Calculated properties

When TaMoCN in P3̄m1 is calculated with r²SCAN, the 589 nm reflectivity is 54.73 %, the n(589 nm) is 3.484, the optical constant k at λ = 589 nm is 3.268, the n(193 nm) is 2.071 and the optical constant k at λ = 193 nm is 1.877. We ran SCAN+rVV10 on the IrPt₂B₂(100) surface in C2/m (12.1 Å thick) and found that its density of electronic states g(E) within roughly 0.2 eV on either side of the Fermi level is 0.400 states/eV per atom. We ran HSE on Ca₃LaAl₈ in R3m and found that its density of electronic states g(E) within roughly 0.4 eV on either side of the Fermi level is 0.434 states/eV per atom, its Hill-averaged shear modulus GH is 41.71 GPa, its E_Hill is 101.8 GPa, its second-order elastic constant C11 is 113.4 GPa, its second-order elastic constant C12 is 33.46 GPa and its second-order elastic constant C13 is 33.96 GPa. We ran HSE on Pt substituting for Ag in Sr₆AgCu in P3̄1c (substitution level 1/4) and found that its density of electronic states g(E) within roughly 0.4 eV on either side of the Fermi level is 0.740 states/eV per atom. When the neutral Se vacancy (site 5 of 5) in Ga₈TeSe₅S₂ in P3m1 (relative to the pure elements, supercell of 48 atoms) is calculated with r2SCAN+D3(BJ), the energy of formation is 3.28 eV. When the Cs₂NaVO₄(010) surface in P2₁/m (6.1 Å thick) is calculated with r2SCAN+D3(BJ), the computed energy gap is 4.25 eV. We ran HSE on the (110) surface of Ir4Rh5Ni in P4/mmm (5.7 Å film) and found that its magnetization M is 0.35 Bohr magnetons per atom. When Au substituting for Co (next to 4 Al, 4 Co and 4 Ta) in TaNbCo₃Al₃ in P4mm (substitution level 1/12) is calculated with PBEsol+DMFT, the largest persistent d-electron local moment in the paramagnet is 0.495 μ_B and the highest instantaneous on-site magnetic moment of the d electrons is 1.757 μ_B. When the BaAgBi(100) surface in P4/nmm (7.5 Å thick) is calculated with GGA-PBEsol, the computed energy gap is 0.17 eV. When Nb substituting for Ta in Ti₇TaC₄ in R3m (substitution level 1/4) is calculated with r2SCAN+rVV10, the density of electronic states g(E) within roughly 0.4 eV on either side of the Fermi level is 0.539 states/eV per atom. When TiTa₂WN₄ in P3m1 is calculated with HSE, the second-order elastic constant C33 is 838.1 GPa, the second-order elastic constant C44 is 236.6 GPa and the Poisson's ratio (Voigt–Reuss–Hill average) is 0.205. We ran r2SCAN+SOC on MgAg₂TeSe₄ in Imma and found that its density of electronic states g(E) within roughly 0.4 eV on either side of the Fermi level is 0.283 states/eV per atom. When a neutral Fe vacancy (site 1 of 5) in MnFe8Pt2Pd in Pm (24-atom cell) is calculated with GGA-PBEsol (remark: not the ground state), the density of electronic states g(E) within roughly 0.4 eV on either side of the Fermi level is 1.165 states/eV per atom, the spin polarisation of the electronic states near the Fermi level is -23.97 %, the net μ_spin per cell is 47.28 μ_B and the largest single-site spin moment (m_max) is 2.890 μ_B. We ran GGA-PBEsol on neutral antisite Rh on the Ir sublattice in Mg₃Ir₂RhSn₃ in P6̄2m (27 atoms per supercell) and found that its density of electronic states g(E) within roughly 0.4 eV on either side of the Fermi level is 0.441 states/eV per atom. We ran HSE on Sr₅N₂Se₂ in C2/m and found that its formation energy per atom is -1.20 eV/atom. When Ca₅Zn₃ in Fmmm is calculated with r2SCAN+SOC, the density of electronic states g(E) within roughly 0.4 eV on either side of the Fermi level is 0.813 states/eV per atom. When the D019 Co₃Pt(0001) surface (6.1 Å thick) is calculated with HSEsol, the largest single-site spin moment (m_max) is 2.237 μ_B. When Fe substituting for Li (3-fold site) in anticotunnite lithia (substitution level 1/16) is calculated with HSE, the computed gap between the highest occupied and lowest unoccupied levels is 2.792 eV, the net μ_spin per cell is 3 μ_B and the largest single-site spin moment (m_max) is 2.651 μ_B. We ran r²SCAN on the CrPt₅(110) surface in P4/mmm (5.7 Å thick) (remark: doubtful) and found that its γ_surf is 2.05 J/m2. We ran r²SCAN on In substituting for Mg in Ca₄MgAg in P4/mmm (dopant: In, 11.1%) and found that its lattice constant a is 3.787 angstrom, its lattice parameter c is 13.73 angstrom, its mean distance between the dopant and its 12 nearest neighbours is 3.514 angstrom and its volume change per atom is -0.422 %. We ran GGA-PBEsol on the Si₂CGe(110) surface in Fmm2 (9.7 Å thick) and found that its EA is 4.48 eV. We ran HSE on a neutral interstitial C atom in RhPd₃ in Pm3̄m (32 atoms per supercell) and found that its density of electronic states g(E) within roughly 0.4 eV on either side of the Fermi level is 1.007 states/eV per atom. When Nb substituting for Si in Mn5Si3-type Y₅Si₃ (substitution level 1/12) is calculated with r2SCAN-L (remark: doubtful: it includes the strain energy of another functional's geometry), the substitution energy is 3.54 eV. We ran BEEF-vdW on the IrCo₃Ni(112̄0) surface in R3m (6.4 Å thick) and found that its magnetization M is 1.25 Bohr magnetons per atom.